## nickel silver gold carbide (Ni9AgAu2C3) [P-3m1, #164]
PBEsol results
density of states within about 0.4 eV of the Fermi level: 0.852 states/eV per atom
spin polarisation near the Fermi level: -7.43 %
largest spin moment on one atom: 0.165 μB
energy of mixing from Ni3AuC and Ni3AgC in the Pm-3m structure: -0.773 meV/atom

## copper iron sulfide (CuFe2S3) [Pnma, #62], Cl incorporated on the S sublattice (next to 2 Cu and 2 Fe), 1-in-12 replacement
MS1 results
remark: doubtful: the run may have ended in a false, metastable or unconverged electronic or spin state
density of states within about 0.4 eV of the Fermi level: 0.395 states/eV per atom